First-principles data

Al₂Au₃Ca (No. 62) by DFT-r2SCAN -> 5d-projected electron count per Au site in the occupied bands 9.7, occupied Au 5d band center relative to the Fermi level -5.26 eV, 3p-projected electron count per Al site in the occupied bands 2.7, occupied Al 3p band center relative to the Fermi level -3.78 eV
IrBrCl₂ (No. 8) by r²SCAN+rVV10 -> conduction-band effective mass at 4° from the normal to the (001) plane 1.2 m_e, electron effective mass at 4° from the a axis 2.2 m_e, effective electron mass in the b direction 2.7 m_e
ZnZrHf (No. 69) by DFT-r2SCAN -> average partial charge on hafnium by Bader partitioning 0.42 e, average partial charge on zirconium by Bader partitioning 0.79 e, average partial charge on zinc by Bader partitioning -1.21 e
AuAg₃SeS (No. 199) by DFT-r2SCAN -> average atomic basin volume of silver from Bader analysis 18.3 Å³, average atomic basin volume of gold from Bader analysis 21.4 Å³, average atomic basin volume of selenium from Bader analysis 24.2 Å³, average atomic basin volume of sulfur from Bader analysis 21.1 Å³